DFT results

Task: estimate the GGA-PBE result for monoclinic magnesium zinc oxide (MgZnO2) in Cm.
Answer: enthalpy of formation -2.0 eV atom⁻¹

Q: What does r²SCAN give for Li3Sb in Fm-3m (-0.5% uniaxial strain along [111])?
A: The ΔE vs. the undeformed cell is 0.226 meV/atom and the applied uniaxial stress (σ > 0 for tension) is -0.537 GPa.

Q: What does GGA-PBEsol give for B2 MgLa in Pm-3m (uniaxial [001] strain of +2%) (remark: doubtful)?
A: The λe-ph is 0.517.

Task: estimate the GGA-PBEsol result for cubic ZrC.
Answer: D(E) averaged from about 0.2 eV below to about 0.2 eV above EF 0.153 states/eV per atom, average Fermi velocity 5.633 10⁵ m/s, polarization-averaged intraband plasma energy 3.193 eV and direction-averaged ρλ 31.21 10⁻¹⁶ Ω m²

As measured, RuSe2 (Pa-3) has a band gap of 0.9 eV.
Q: What does HSE06@PBE give for pyrite-type RuSe2?
A: The calculated VBM–CBM gap is 1.0 eV.

Q: What does optB86b-vdW give for tetragonal Ge2Si in I41/amd (biaxially strained by +3% in the (001) plane, cell otherwise fixed)?
A: The ΔE vs. the undeformed cell is 19.60 meV/atom and the mean in-plane stress σ∥ (positive = tensile) is 4.332 GPa.

Q: What does LDA give for cubic lithium oxide (Li2O) in Fm-3m?
A: The average electron effective mass is 0.50 mₑ.

Task: estimate the GGA-PBEsol result for tetragonal Ru-Ir compound RuIr in P4/mmm (remark: without LO-TO splitting).
Answer: highest optical phonon frequency at Γ 179 1/cm